First-principles data

KSbS$_{2}$ (R-3m) was studied in PW91, where its mean electron mass equals 0.25 electron masses.
SrHgPBr (Pmm2) was studied in LDA (remark: doubtful: the gap is so narrow that the bands may be inverted), where its mean electron mass equals 0.27 electron masses.
Within PBEsol, Pb2ZrSnSe6 (Cm) (+0.75% shear strain between [100] and [010]) is found to have a mean electron mass of 0.51 electron masses.
Within PBE, cubic MoZnSr$_{2}$O$_{6}$ (-3% biaxial strain parallel to (110), zero out-of-plane strain) (remark: doubtful) is found to have a mean electron mass of 1.57 electron masses.